Simulation summary

Within transition-state theory on optB88-vdW//r2SCAN+rVV10, the reaction O-H* + Si2Cl6 → O-Si(SiCl3)Cl2* + HCl on a-SiO<sub>2</sub> (4.1 OH/nm²) (1.45 nm² cell, gas at 10 Pa) (remark: r2SCAN+rVV10 missed its lab check on sticking probabilities; one patch of a glass that a learned potential made; the saddle may be that of another motion; the slab has a lower form) is found to have a k<sub>B</sub> T² d ln k/dT for the reaction from the adsorbed state at 250 °C of 0.87 eV, a log10 of the surface reaction rate constant relative to the adsorbed state, k in s⁻¹, T = 250 °C of 3.0, a base-10 logarithm of the reverse rate coefficient in s⁻¹ at 250 °C of 0.6 and a log10 of the reactive sticking probability at 250 °C of -5.2. Within transition-state theory on HSE06-D3(BJ)//r2SCAN+rVV10, the reaction O-H* + MoO2Cl2 → O-MoO2Cl* + HCl at a full inhibitor layer of aniline (bound by aniline + OH* → C6H6N* + H2O; 4.5 per nm²), less one molecule per cell, on a-Al<sub>2</sub>O<sub>3</sub> (7.2 OH/nm²) (1.11 nm² cell, gas at 10 Pa) (remark: not checked against measurements; from a constrained structure, not a true saddle; one patch of a glass that a learned potential made; the slab has a lower form; with estimated vibrations) is found to have a k<sub>B</sub> T² d ln k/dT for the reaction from the adsorbed state at 400 °C of 0.79 eV, a log10 of the surface reaction rate constant relative to the adsorbed state, k in s⁻¹, T = 400 °C of 7.3 and a log10 of the reactive sticking probability at 400 °C of -6.7. Within transition-state theory on optB88-vdW//r2SCAN+rVV10, the reaction Hf(NMe2)4 → C8H23HfN4* + H* (by C-H scission; Hf(NMe2)4 = tetrakis(dimethylamido)hafnium) at a full inhibitor layer of butyl(dimethylamino)dimethylsilane (bound by SiMe2(nBu)(NMe2) → SiC8H20N* + ½ H2; 2.0 per nm²), less one molecule per cell, on clean (110) facet of W (1.48 nm² cell, gas at 10 Pa) (remark: not checked against measurements; with estimated vibrations) is found to have a k<sub>B</sub> T² d ln k/dT for the reaction from the adsorbed state at 250 °C of 0.71 eV, a log10 of the surface reaction rate constant relative to the adsorbed state, k in s⁻¹, T = 250 °C of 1.6 and a log10 of the reactive sticking probability at 250 °C of -8.5. Within transition-state theory on optB88-vdW//r2SCAN+rVV10, the reaction O-H* + HfCl4 → O-HfCl3* + HCl at a full inhibitor layer of bis(dimethylamino)dimethylsilane (bound by SiMe2(NMe2)2 + H* → SiC4H12N* + C2H7N; 2.0 per nm²) on beta-Si<sub>3</sub>N<sub>4</sub> (0001) with 6.0 OH and 6.0 NH groups per nm² (1.50 nm² cell, gas at 10 Pa) (remark: not checked against measurements; the slab has a lower form; with estimated vibrations) is found to have a k<sub>B</sub> T² d ln k/dT for the reaction from the adsorbed state at 250 °C of 1.44 eV, a log10 of the surface reaction rate constant relative to the adsorbed state, k in s⁻¹, T = 250 °C of -0.8, a base-10 logarithm of the reverse rate coefficient in s⁻¹ at 250 °C of 10.4 and a log10 of the reactive sticking probability at 250 °C of -10.7. The reaction Hf(NEtMe)4 → C12H31HfN4* + H* (by C-H scission; Hf(NEtMe)4 = tetrakis(ethylmethylamido)hafnium) at a full inhibitor layer of bis(dimethylamino)dimethylsilane (bound by SiMe2(NMe2)2 → SiC6H17N2* + ½ H2; 1.9 per nm²) on clean (0001) facet of Ru (1.57 nm² cell, gas at 10 Pa) was studied in transition-state theory on rev-vdW-DF2//r2SCAN+rVV10 (remark: not checked against measurements; the inhibitors move aside, over an unknown barrier; with estimated vibrations), where its k<sub>B</sub> T² d ln k/dT for the reaction from the adsorbed state at 250 °C equals 1.13 eV, its log10 of the surface reaction rate constant relative to the adsorbed state, k in s⁻¹, T = 250 °C equals -1.2, its base-10 logarithm of the reverse rate coefficient in s⁻¹ at 250 °C equals 6.1 and its log10 of the reactive sticking probability at 250 °C equals -16.1. The reaction Ti(NMe2)4 → C8H23N4Ti* + H* (by C-H scission; Ti(NMe2)4 = tetrakis(dimethylamido)titanium) on clean (110) facet of Mo (1.12 nm² cell, gas at 10 Pa) was studied in transition-state theory on rev-vdW-DF2//r2SCAN+rVV10 (remark: this method missed its lab check on sticking probabilities), where its k<sub>B</sub> T² d ln k/dT for the reaction from the adsorbed state at 250 °C equals 0.28 eV, its log10 of the surface reaction rate constant relative to the adsorbed state, k in s⁻¹, T = 250 °C equals 10.4, its base-10 logarithm of the reverse rate coefficient in s⁻¹ at 250 °C equals 0.9 and its log10 of the reactive sticking probability at 250 °C equals 0.0. The reaction O-H* + SiMe2(NMe2)2 → O-SiMe2(NMe2)* + HNMe2 (SiMe2(NMe2)2 = bis(dimethylamino)dimethylsilane) on O-terminated TiN(111) with 1 ML O on the sites of the next N layer and H on 1/3 of the O atoms (0.93 nm² cell, gas at 10 Pa) was studied in transition-state theory on r2SCAN+rVV10 (remark: this method missed its lab check on sticking probabilities; from a constrained structure, not a true saddle; with estimated vibrations), where its k<sub>B</sub> T² d ln k/dT for the reaction from the adsorbed state at 250 °C equals 1.55 eV, its log10(ν / s⁻¹) of the reaction out of the adsorbed state at 250 °C equals 13.2, its log10 of the surface reaction rate constant relative to the adsorbed state, k in s⁻¹, T = 250 °C equals -1.8 and its log10 of the reactive sticking probability at 250 °C equals -9.7. Within transition-state theory on r2SCAN+rVV10, the reaction [CH3S]* + HfCl4 → Cl* + [CH3S]HfCl3 at a full inhibitor layer of methanethiol (bound by MeSH → CH3S* + ½ H2; 6.1 per nm²) on bare Cu(111) (1.48 nm² cell, gas at 10 Pa) (remark: not checked against measurements; from a constrained structure, not a true saddle; with estimated vibrations) is found to have a k<sub>B</sub> T² d ln k/dT for the reaction from the adsorbed state at 250 °C of 0.62 eV, a log10(ν / s⁻¹) of the reaction out of the adsorbed state at 250 °C of 13.1, a log10 of the surface reaction rate constant relative to the adsorbed state, k in s⁻¹, T = 250 °C of 7.2 and a log10 of the reactive sticking probability at 250 °C of -6.3. Within transition-state theory on rev-vdW-DF2//r2SCAN+rVV10, the reaction Ru(EtCp)2 → C14H17Ru* + H* (by C-H scission; Ru(EtCp)2 = bis(ethylcyclopentadienyl)ruthenium) on bare WC(0001), ending in W (0.88 nm² cell, gas at 10 Pa) (remark: this method missed its lab check on sticking probabilities; crowded by its periodic images; the adsorbed molecule has a nearly broken bond) is found to have a k<sub>B</sub> T² d ln k/dT for the reaction from the adsorbed state at 250 °C of 0.49 eV and a log10 of the surface reaction rate constant relative to the adsorbed state, k in s⁻¹, T = 250 °C of 9.4. The reaction Ru(tmm)(CO)3 → Ru(tmm)(CO)2* + CO (Ru(tmm)(CO)3 = tricarbonyl(trimethylenemethane)ruthenium) at a full inhibitor layer of (dimethylamino)trimethylsilane (bound by SiMe3(NMe2) + H* → SiC3H9* + C2H7N; 2.5 per nm²) on a-HfO<sub>2</sub> (6.7 OH/nm²) (1.19 nm² cell, gas at 10 Pa) was studied in transition-state theory on r2SCAN+rVV10 (remark: not checked against measurements; a higher saddle may lie on the way; an unconfirmed saddle; one patch of a glass that a learned potential made; with estimated vibrations), where its k<sub>B</sub> T² d ln k/dT for the reaction from the adsorbed state at 250 °C equals 2.93 eV, its log10(ν / s⁻¹) of the reaction out of the adsorbed state at 250 °C equals 13.2, its log10 of the surface reaction rate constant relative to the adsorbed state, k in s⁻¹, T = 250 °C equals -15.0, its base-10 logarithm of the reverse rate coefficient in s⁻¹ at 250 °C equals 7.4 and its log10 of the reactive sticking probability at 250 °C equals -26.7.